Calculated properties

Ti(CH3CH(CH3)O) adsorbed on Si-terminated C54-TiSi2(111) was studied in optB88-vdW//rev-vdW-DF2 (remark: the same calculation in rev-vdW-DF2 missed its lab check), where its E<sub>form</sub> using solid Ti and CH<sub>4</sub>, H<sub>2</sub>O and H<sub>2</sub> gases as references equals -0.31 eV.

Within DFT (r2SCAN), interstitial O in non-crystalline Ga-Zn oxide of metal ratio Ga:Zn = 2:1 (at a site where it rests at charge 0 as a peroxide ion, with O bonded to Ga at 1.89 Å, Zn at 2.10 Å, and O bonded to Ga at 1.95 Å, Zn at 2.16 Å, Zn at 2.22 Å, Fermi level at the conduction band minimum, against ½O2) (remark: a learned potential made the glass; not checked against measurements, and a related check on crystals missed; one site in one model; includes a lasting rearrangement of the glass) is found to have a ΔE<sub>f</sub> (charge 0) of 0.82 eV and a ΔE<sub>f</sub> (charge -2) of -2.13 eV.

Within rev-vdW-DF2, c-CCCCHCH(O)CH/Mo(110) (remark: this method missed its lab check; some starts fell apart, so it may be short-lived) is found to have an E<sub>form</sub> (ref. H<sub>2</sub>O(g), CH<sub>4</sub>(g), H<sub>2</sub>(g)) of 5.74 eV.

Within RPBE//rev-vdW-DF2, Rh(C2H4)Cp adsorbed on Si-terminated MnP-type RhSi(011) (axes b < a < c) (remark: the same calculation in rev-vdW-DF2 missed its lab check) is found to have a formation energy w.r.t. Rh(s) + CH<sub>4</sub>(g) + H<sub>2</sub>(g) of 8.40 eV.

O interstitial near the o-HfO<sub>2</sub>(100)/a-SiO<sub>2</sub> interface (6.2 Å into the amorphous SiO2 from interface 2, bonded to 2 Si at charge 0, bonded to 2 Si at charge -2, Fermi level at the VBM of orthorhombic HfO2, against O2 molecules) was studied in hybrid DFT (HSE06) (remark: one site in one model; not checked against measurements), where its ΔE<sub>f</sub>, charge state 0 equals 1.88 eV.

Within hybrid DFT (HSE06), F on O's site in amorphous InGaZnO4 (at an O site originally bonded to Ga at 1.92 Å, Zn at 1.94 Å, Zn at 1.99 Å, Zn at 2.06 Å, Fermi level at the conduction band minimum, against ½F2 and ½O2) (remark: a learned potential made the glass; not checked against measurements; one site in one model) is found to have a ΔE<sub>f</sub> (charge +1) of -0.32 eV and a ΔE<sub>f</sub> (charge -1) of 1.21 eV.

self-trapped holes (a peroxide at charge +2) in amorphous In-Ga oxide (In:Ga = 1:1) (on atoms within a few Å of an O site at the top of the valence band, originally bonded to In at 2.00 Å, In at 2.04 Å, Fermi level at the conduction band minimum, against the perfect film) was studied in HSE06 (relaxed in HSE06) (remark: a learned potential made the glass; not checked against measurements, and a related check on crystals missed; one site in one model; includes a lasting rearrangement of the glass), where its ΔE<sub>f</sub> (charge +2) equals 3.08 eV.

Within DFT (r2SCAN), interstitial H near the interface of amorphous Al2O3 on amorphous InGaZnO4 (2.1 Å into the amorphous InGaZnO4 from interface 1, bonded to 1 O at charge +1, bonded to 1 Zn at charge -1, Fermi level at the VBM of amorphous InGaZnO4, against H2 molecules) (remark: one site in one model; not checked against measurements) is found to have a ΔE<sub>f</sub>, charge state +1 of -2.78 eV, a ΔE<sub>f</sub>, charge state 0 of 2.21 eV and a ΔE<sub>f</sub>, charge state -1 of 3.14 eV.

Within rev-vdW-DF2, adsorbed Ir(CO) on Ir(211) (remark: this method missed its lab check) is found to have an E<sub>form</sub> using solid Ir and CH<sub>4</sub>, H<sub>2</sub>O and H<sub>2</sub> gases as references of 0.85 eV.

Within rev-vdW-DF2, RuO adsorbed on Ru(0001) precovered with 13.8 Zn per nm² (1.02 nm² cell) (remark: this method missed its lab check on clean surfaces) is found to have a formation energy w.r.t. Ru(s) + H<sub>2</sub>O(g) + H<sub>2</sub>(g) of 0.00 eV and a change in adsorption energy relative to the clean surface (positive = weaker binding) of -1.22 eV.

Within DD-PBE0, one N atom replacing one O atom in amorphous Ga-Zn oxide (Ga:Zn atomic ratio 1:1) (at an O site originally bonded to Ga at 1.91 Å, Zn at 1.98 Å, Zn at 2.00 Å, Zn at 2.02 Å, Fermi level at the conduction band minimum, against ½N2 and ½O2) (remark: a learned potential made the glass; not checked against measurements, and a related check on crystals missed; a single hole may be bound too weakly; one site in one model) is found to have a ΔE<sub>f</sub> (charge 0) of 4.92 eV.

Within DFT (r2SCAN), an O vacancy holding one H in amorphous In-Ga-Zn oxide (In:Ga:Zn = 3:1:1) (mean over sites, Fermi level at the conduction band minimum, against ½O2 and ½H2) (remark: a learned potential made the glass; not checked against measurements; some of its traps are shallow in r2SCAN, and may ionise in a larger cell) is found to have a ΔE<sub>f</sub> (charge -1) of 5.13 eV.